Computed values

SiH2I2 adsorbed on the silicon-terminated (112) face of tetragonal MoSi2 already carrying 16.9 silicon adatoms per square nanometer, slab area 1.24 × 10⁻¹⁴ cm² per cell; rev-vdW-DF2 (remark: the surface itself rearranges; the layer rearranges into a lower form than its reference; the layer has a lower arrangement that the search missed); r(I–Si) within the adsorbate 2.47 angstrom; r(Si–H) within the adsorbate 1.49 angstrom